Simulation summary

| Compound | Theory | Remark | Result |
|---|---|---|---|
| Im-3m Cs(110) on P-4m2 Ga2AsP(112) [zincblende (110)] | r2SCAN+rVV10 | this method failed a lab check: work of separation | ideal work of separation 0.707 J/m² |
| Pm-3m TbHg(100) on P-6m2 MoC(10-11) | r2SCAN+rVV10 | - | ideal work of separation 3.73 J/m²; shortest nearest-neighbor distance across the interface 2.46 Å; contact potential -0.678 eV |
| RbF(100) on orthorhombic BaTiO3(100) | r2SCAN+rVV10 | - | ideal work of separation 1.75 J/m²; shortest nearest-neighbor distance across the interface 2.06 Å; interface dipole -2.69 eV |
| Cmme Pb2OClF(001) on I-42d CuGaSe2(101) | r2SCAN+rVV10 | - | ideal work of separation 0.825 J/m²; shortest nearest-neighbor distance across the interface 1.88 Å; interface dipole -0.224 eV |
| CuAl2(101) on MgAl2O4(110) | r2SCAN+rVV10 | this method failed a lab check: work of separation | ideal work of separation 1.25 J/m² |
| InGaSb2(100) [zincblende (110)] on Ga2AsP(112) [zincblende (110)] | r2SCAN+rVV10 | - | ideal work of separation 0.737 J/m²; shortest nearest-neighbor distance across the interface 2.41 Å; interface dipole -0.365 eV |
| Pt2Te3(0001) on CoAl(111) | r2SCAN+rVV10 | - | ideal work of separation 2.49 J/m²; shortest nearest-neighbor distance across the interface 2.59 Å; contact potential 0.164 eV |
| Ba2ZrO4(110) on Si2N2O(110) | r2SCAN+rVV10 | - | ideal work of separation 1.89 J/m²; shortest nearest-neighbor distance across the interface 1.62 Å; interface dipole -1.07 eV |
| RhF3(01-12) on rhombohedral LaAlO3(0001) | r2SCAN+rVV10 | - | ideal work of separation 2.03 J/m²; shortest nearest-neighbor distance across the interface 1.91 Å; interface dipole 2.09 eV |
| P63/mmc Pr(0001) on Pm-3m MgAu(110) | r2SCAN+rVV10 | - | ideal work of separation 2.01 J/m²; shortest nearest-neighbor distance across the interface 2.99 Å; contact potential -0.827 eV |
| R-3m SrCN2(01-12) on Pm-3m BaSnO3(100) | r2SCAN+rVV10 | - | ideal work of separation 1.58 J/m²; shortest nearest-neighbor distance across the interface 2.18 Å; interface dipole -0.967 eV |
| BaMg2Sb2(0001) on La2O2S(0001), coincidence cell 2 | r2SCAN+rVV10 | - | ideal work of separation 0.867 J/m²; shortest nearest-neighbor distance across the interface 2.04 Å; interface dipole 1.10 eV |